Simulation summary

## Pb3Sb2Te2S4 (space group #166)
r2SCAN+rVV10 results
NN Sb–S separation: 2.94 Å
NN Pb–S separation: 2.96 Å
NN Sb–Te separation: 2.97 Å

## Mo2SeS3 (space group #156)
r2SCAN+rVV10 results
Pugh's ductility index (B/G): 1.46
longitudinal wave speed c_L: 4.45 km s⁻¹
transverse wave speed c_T: 2.66 km s⁻¹
Debye sound velocity v_D: 2.95 km s⁻¹
θ_Debye: 331 K
glass limit of κ_lat: 0.77 W m⁻¹ K⁻¹